When the reaction C4H12NSi* + H2 → C4H13NSi + H* at a full inhibitor layer of bis(dimethylamino)dimethylsilane (bound by SiMe2(NMe2)2 + H* → SiC4H12N* + C2H7N; 3.1 per nm²) on amorphous Ta2O5 with 4.7 OH per nm² (1.27 nm² cell, gas at 10 Pa) is calculated with transition-state theory on optB88-vdW//r2SCAN+rVV10 (remark: r2SCAN+rVV10 missed its lab check on layers' densities and losses; from a constrained structure, not a true saddle; one patch of a glass that a learned potential made; the loss may only thin the layer; the slab has a lower form; with estimated vibrations), the log10(r_net / s⁻¹) per site at 150 °C, competing reactions neglected is -27.0, the log10(r_net / s⁻¹) per site at 250 °C, competing reactions neglected is -21.1, the log10(r_net / s⁻¹) per site at 350 °C, competing reactions neglected is -17.1 and the log10(r_net / s⁻¹) per site at 450 °C, competing reactions neglected is -14.1.

We ran transition-state theory on r2SCAN+rVV10 on the reaction C3H9Si* + H2 → C3H10Si + H* at a full inhibitor layer of (dimethylamino)trimethylsilane (bound by SiMe3(NMe2) + H* → SiC3H9* + C2H7N; 2.7 per nm²) on amorphous Al2O3 with 7.2 OH/nm² (1.11 nm² cell, gas at 10 Pa) (remark: this method missed its lab check on layers' densities and losses; one patch of a glass that a learned potential made; the slab has a lower form; with estimated vibrations) and found that its log10(r_net / s⁻¹) per site at 150 °C, competing reactions neglected is -25.6, its log10(r_net / s⁻¹) per site at 250 °C, competing reactions neglected is -20.2, its log10(r_net / s⁻¹) per site at 350 °C, competing reactions neglected is -16.5 and its log10(r_net / s⁻¹) per site at 450 °C, competing reactions neglected is -13.9.

When the reaction O-H* + Si2H6 → O-SiH3* + SiH4 on amorphous SiO2 with 4.1 OH per nm² (1.45 nm² cell, gas at 10 Pa) is calculated with transition-state theory on r2SCAN+rVV10 (remark: this method missed its lab check on sticking probabilities; a higher saddle may lie on the way; an unconfirmed saddle; one patch of a glass that a learned potential made; the slab has a lower form; with estimated vibrations), the log10(r_net / s⁻¹) per site at 150 °C, competing reactions neglected is -15.6, the log10(r_net / s⁻¹) per site at 250 °C, competing reactions neglected is -12.6, the log10(r_net / s⁻¹) per site at 350 °C, competing reactions neglected is -10.5 and the log10(r_net / s⁻¹) per site at 450 °C, competing reactions neglected is -9.0.

We ran transition-state theory on HSE06-D3(BJ)//r2SCAN+rVV10 on the reaction RuCpEt(CO)2 → Ru(C5H5)(CO)2* + Et* (RuCpEt(CO)2 = dicarbonyl(cyclopentadienyl)(ethyl)ruthenium) on amorphous HfO2 with 6.7 OH per nm² (1.19 nm² cell, gas at 10 Pa) (remark: r2SCAN+rVV10 missed its lab check on sticking probabilities; a lower path may exist; a structure isn't fully relaxed; one patch of a glass that a learned potential made; the product can fall back, so it assumes a further step that takes 1 s; the saddle may be that of another motion; with estimated vibrations) and found that its log10(r_net / s⁻¹) per site at 150 °C, competing reactions neglected is -19.7, its log10(r_net / s⁻¹) per site at 250 °C, competing reactions neglected is -16.3, its log10(r_net / s⁻¹) per site at 350 °C, competing reactions neglected is -15.8 and its log10(r_net / s⁻¹) per site at 450 °C, competing reactions neglected is -15.6.

When the reaction Ru(tmm)(CO)3 → Ru(tmm)(CO)2* + CO* (Ru(tmm)(CO)3 = tricarbonyl(trimethylenemethane)ruthenium) at a full inhibitor layer of C6H6 (bound by C6H6 → C6H6*; 2.5 per nm²) on clean Ru(0001) (1.57 nm² cell, gas at 10 Pa) is calculated with transition-state theory on rev-vdW-DF2//r2SCAN+rVV10 (remark: not checked against measurements; from a constrained structure, not a true saddle; includes a rearrangement of the surface; the inhibitors move aside, over an unknown barrier; the top may be a constrained point on the way into the layer; with estimated vibrations), the log10(r_net / s⁻¹) per site at 150 °C, competing reactions neglected is -15.2, the log10(r_net / s⁻¹) per site at 250 °C, competing reactions neglected is -12.5 and the log10(r_net / s⁻¹) per site at 350 °C, competing reactions neglected is -10.6.

We ran transition-state theory on r2SCAN+rVV10 on the reaction Ru(acac)2(CO)2 → C12H13O6Ru* + H* (by C-H scission; Ru(acac)2(CO)2 = bis(acetylacetonato)dicarbonylruthenium) on clean W(110) (1.48 nm² cell, gas at 10 Pa) (remark: this method missed its lab check on sticking probabilities; a lower path may exist; assumes that the H is carried off; crowded by its periodic images; the adsorbed molecule has a nearly broken bond) and found that its log10(r_net / s⁻¹) per site at 150 °C, competing reactions neglected is -5.5, its log10(r_net / s⁻¹) per site at 250 °C, competing reactions neglected is -1.9, its log10(r_net / s⁻¹) per site at 350 °C, competing reactions neglected is 0.6 and its log10(r_net / s⁻¹) per site at 450 °C, competing reactions neglected is 2.4.

When the reaction N-[C6H12BO2]* + MoCl5 → N-MoCl4* + [C6H12BO2]Cl at a full inhibitor layer of pinacolborane (bound by HBpin + H* → BC6H12O2* + H2; 1.7 per nm²), less one molecule per cell, on non-crystalline Si3N4 with 4.3 surface NH2 and 4.3 surface NH per square nanometer (1.16 nm² cell, gas at 10 Pa) is calculated with transition-state theory on r2SCAN+rVV10 (remark: not checked against measurements; its edge-sharing tetrahedra may be unusually reactive; one patch of a glass that a learned potential made; the slab has a lower form; with estimated vibrations), the log10(r_net / s⁻¹) per site at 250 °C, competing reactions neglected is -19.8, the log10(r_net / s⁻¹) per site at 400 °C, competing reactions neglected is -15.9 and the log10(r_net / s⁻¹) per site at 550 °C, competing reactions neglected is -13.5.

When the reaction [C5H4N]* + Ru(EtCp)2 → EtCp* + [C5H4N]Ru(EtCp)* (Ru(EtCp)2 = bis(ethylcyclopentadienyl)ruthenium) at a full inhibitor layer of pyridine (bound by pyridine → C5H4N* + ½ H2; 4.5 per nm²) on bare TiN(100) surface (1.78 nm² cell, gas at 10 Pa) is calculated with transition-state theory on optB88-vdW//r2SCAN+rVV10 (remark: not checked against measurements; from a constrained structure, not a true saddle; the final products' energy is unknown; with estimated vibrations), the log10(r_net / s⁻¹) per site at 150 °C, competing reactions neglected is -90.8, the log10(r_net / s⁻¹) per site at 250 °C, competing reactions neglected is -73.7 and the log10(r_net / s⁻¹) per site at 350 °C, competing reactions neglected is -62.0.

When the reaction HfCl4 → HfCl3* + Cl* at a full inhibitor layer of acetylacetone (enol) (bound by Hacac → C5H7O2* + ½ H2; 3.3 per nm²), less one molecule per cell, on bare Mo(110) (1.54 nm² cell, gas at 10 Pa) is calculated with transition-state theory on optB88-vdW//r2SCAN+rVV10 (remark: not checked against measurements; the product can fall back, so it assumes a further step that takes 1 s; with estimated vibrations), the log10(r_net / s⁻¹) per site at 150 °C, competing reactions neglected is -0.2, the log10(r_net / s⁻¹) per site at 250 °C, competing reactions neglected is -0.6 and the log10(r_net / s⁻¹) per site at 350 °C, competing reactions neglected is -2.5.

When the reaction HfCp(NMe2)3 → C11H22HfN3* + H* (by C-H scission; HfCp(NMe2)3 = (cyclopentadienyl)tris(dimethylamido)hafnium) at a full inhibitor layer of 1-hexyne (bound by BuCCH → C6H9* + ½ H2; 6.1 per nm²) on clean Cu(111) (1.48 nm² cell, gas at 10 Pa) is calculated with transition-state theory on rev-vdW-DF2//r2SCAN+rVV10 (remark: not checked against measurements; a surface atom is drawn up, over an unknown barrier; from a constrained structure, not a true saddle; the final products' energy is unknown; with estimated vibrations), the log10(r_net / s⁻¹) per site at 150 °C, competing reactions neglected is -54.3, the log10(r_net / s⁻¹) per site at 250 °C, competing reactions neglected is -44.4 and the log10(r_net / s⁻¹) per site at 350 °C, competing reactions neglected is -37.7.

We ran transition-state theory on rev-vdW-DF2//r2SCAN+rVV10 on the reaction Mo(cht)(CO)3 → Mo(cht)(CO)2* + CO* (Mo(cht)(CO)3 = tricarbonyl(cycloheptatriene)molybdenum) on clean Pt(111) (1.07 nm² cell, gas at 10 Pa) (remark: this method missed its lab check on sticking probabilities; a lower, reacted state exists; crowded by its periodic images; its electronic state is in doubt; the adsorbed molecule has a nearly broken bond; the product can fall back, so it assumes a further step that takes 1 s) and found that its log10(r_net / s⁻¹) per site at 150 °C, competing reactions neglected is 0.6, its log10(r_net / s⁻¹) per site at 250 °C, competing reactions neglected is 0.8, its log10(r_net / s⁻¹) per site at 350 °C, competing reactions neglected is 1.0 and its log10(r_net / s⁻¹) per site at 450 °C, competing reactions neglected is 1.1.